According to r2SCAN ΔSCF on r2SCAN+rVV10 geometries, a C atom (in a molecule with no bond to the surface; bonded to 3 H and Si; one of 3 alike) of intact adsorbed SiMe3(NEt2) on OH-terminated amorphous Al<sub>2</sub>O<sub>3</sub> (7.2 OH nm⁻²) (adsorbate coverage of 0.90 per nm²) (remark: its lab check passed, but had no case like this; one small patch, and a learned potential made the glass; the surface is metastable, as it has a lower form) has a C 1s binding energy (referenced to the vacuum level of the adsorbate-free surface, calibrated to one measured line) of 289.22 eV.
According to r²SCAN, Pt<sub>Zn</sub> in wurtzite ZnO [#186] (total magnetic moment 1 μB for q = +1 and 0 μB for q = 0) (remark: the spin is unsure; this method missed its lab check) has a (1+/0) donor level above the valence band of 0.99 eV and a (1+/0) donor level below the conduction band of 0.27 eV.
According to r²SCAN, an O atom (bonded to 1 In and 3 Zn; 3.82 Å from the defect) at an O vacancy (charge +2; the missing O was bonded to 2 In and 2 Zn; nearest metals Zn at 2.2 Å, Zn at 2.7 Å, In at 2.8 Å, In at 3.0 Å and Zn at 3.1 Å) in amorphous In-Zn oxide (In:Zn = 1:2) (remark: not checked against measurements; a learned potential made the glass; without the cell's charged background, about 0.2 eV higher per unit of positive charge; with the core hole its sign may differ) has an initial-state ΔBE(O 1s) vs. the O mean in the defect-free film of 0.32 eV and an initial-state contribution to the O 1s binding energy shift, referenced to the same atom with no defect present of 0.06 eV.
At the r²SCAN level, an O atom (of a hydroxyl; neighbours In at 2.16 Å (which has 5 O), In at 2.36 Å (6 O); H at 0.976 Å; 0.98 Å from the defect) at interstitial H (charge +1; as a hydroxyl; nearest metals In at 2.6 Å, In at 2.6 Å, In at 3.0 Å, In at 3.4 Å and In at 3.4 Å) in amorphous In-Ga oxide (In:Ga = 1:1) (remark: not checked against measurements; a learned potential made the glass; without the cell's charged background, about 0.2 eV higher per unit of positive charge; with the core hole its sign may differ) shows an initial-state ΔBE(O 1s) vs. the O mean in the defect-free film of 0.64 eV and an initial-state contribution to the O 1s binding energy shift, referenced to the same atom with no defect present of 1.06 eV.
According to r²SCAN, an H atom (neighbours Zn at 1.64 Å (which has 3 O), Zn at 1.68 Å (3 O); nearest O at 2.86 and 2.89 Å) at an O vacancy holding two H (charge 0; as two H on metals; the missing O was bonded to 1 Ga and 3 Zn; nearest metals Zn at 1.9 Å, Zn at 2.0 Å, Zn at 2.5 Å, Ga at 3.2 Å and Zn at 3.3 Å) in amorphous In-Ga-Zn oxide (In:Ga:Zn = 2:1:3) (remark: such values missed their lab check, which had only other elements; a learned potential made the glass) has a quadrupolar coupling C_Q(²H) of 0.055 MHz and an electric field gradient asymmetry parameter of 0.72.
At the rev-vdW-DF2 level, an ordered monolayer of the sulfonic acid C4H10O3S (R-SO3H → RSO3* + H*, R = butyl, H* on a surface anion) on uncovered (0001) surface of the hexagonal phase of La<sub>2</sub>O<sub>3</sub> (remark: this kind of calculation missed its lab check; at one density or more, includes a rearrangement of the surface) shows an energetically most favorable coverage on a per-molecule basis (out of 2.99, 3.74 and 4.99) of 3.74 molecules/nm².
At the DD-PBE0 on HSE06 geometries level, C<sub>O</sub>–Nb<sub>Hf</sub> in m-HfO<sub>2</sub> (defect charge +2, S = 1/2, O position (3 × Hf, d<sub>avg</sub> = 2.08 Å), ~C1 point symmetry) shows a net unpaired spin on all carbon atoms combined of 0.64 electrons, a net unpaired spin on all hafnium atoms combined of 0.03 electrons, a net unpaired spin on all niobium atoms combined of 0.08 electrons and a net unpaired spin on all oxygen atoms combined of 0.25 electrons.
According to HISS, C<sub>Si</sub>–v<sub>O</sub> in quartz (SiO<sub>2</sub>) [#154] (net magnetization 1 μB (q = +1), 0 μB (q = 0), metastable geometry for q = 0) (remark: one charge is never the lowest (negative U); one vibration describes it poorly; from an extrapolated curve; such barriers missed their lab check, and real ones can be far lower) has a classical activation energy for hole capture at charge 0, from the CC diagram of 0.01 eV.
At the LAK on r2SCAN geometries level, an H atom (of a hydroxyl; nearest O at 0.974 and 2.02 Å; its O has Ga at 1.96 Å (which has 5 O), Ga at 1.97 Å (5 O)) at interstitial H (charge -1; as a hydroxyl; nearest metals Ga at 2.4 Å, Ga at 2.5 Å, Ga at 2.5 Å, Ga at 2.7 Å and Ga at 2.9 Å) in Ga-Zn-O in the amorphous phase (Ga:Zn at. ratio 5:1) (remark: such values missed their lab check, which had only other elements; a learned potential made the glass; metals trap two of the electrons; includes a lasting rearrangement of the glass) shows a quadrupolar coupling C_Q(²H) of 0.262 MHz and an electric field gradient asymmetry parameter of 0.04.
According to r2SCAN+rVV10//rev-vdW-DF2, the reaction W(C<sub>2</sub>H<sub>5</sub>)Cl<sub>4</sub>* + H* → WCl<sub>4</sub>* + C<sub>2</sub>H<sub>6</sub>* on the W(110) surface (remark: the same calculation in rev-vdW-DF2 missed its lab check; only an estimate, as no saddle converged) has a barrier height from the separately adsorbed reactants of 1.56 eV.
According to ωB97X-D3(BJ), the product complex of the gas-phase ligand exchange Cu(iPr-amd) + BCl3 → CuCl + BCl2N(C(CH3)(NCH(CH3)2))(CH(CH3)2) (singlet; iPr-amd: N,N'-diisopropylacetamidinate) has a ΔS(298 K, 1 bar) relative to separated reactants of -174.1 J/(mol K), a Cu–Cl distance for the extra bond between the two reactants of 2.22 angstrom, a Mayer bond order for the additional inter-reactant Cu-Cl bond of 0.56 and a Σq_Hirshfeld (atoms of reactant 1) of 0.54 e.
According to B3LYP-D4/C-PCM, the first intermediate in the aqueous cleavage of the Si-Si bond of SiF3-Si(SiH3)2GeH3 (a cluster model of SiGe) by F⁻ (3 further explicit waters, etchant at 1 mol/L, associative path; at this point: adduct) has a r(Si–Si_leaving) of 2.345 angstrom.